amorphous In-Zn oxide (In:Zn = 1:2), Zn atom (bonded to 4 O at 1.96 to 2.01 Å) (the lower in coupling of 2 such), defect-free, quenched sample 6 by r2SCAN with semicore states (remark: such values missed their lab check; a learned potential made the glass) → quadrupole coupling C_Q of ⁶⁷Zn -11.1 MHz
amorphous In-Ga-Zn-O (In:Ga:Zn = 1:1:4), Zn atom (with a share of the trapped electrons; neighbours O at 2.00, 2.01 and 2.03 Å; nearest metal Zn at 2.61 Å; 1.9 Å from the defect) at an O vacancy (charge 0; the missing O was bonded to 4 Zn; nearest metals Zn at 1.6 Å, Zn at 1.9 Å, Zn at 1.9 Å, Zn at 3.0 Å and In at 3.6 Å) by r²SCAN (remark: such values missed their lab check; a learned potential made the glass) → quadrupole coupling C_Q of ⁶⁷Zn 16.9 MHz, field-gradient asymmetry η 0.42